{"formula": "trigonal ordered CaMg1.5Zn0.5N2", "sg": "P-3m1, No. 164", "xc": "HSE06", "calculated band gap [eV]": 2.88}
{"formula": "Au(111)", "xc": "RPBE", "d-band centre [eV]": -3.38, "lowest exchange energy with the second layer [eV]": 0.00, "height of OH above the scaling line [eV]": 0.10}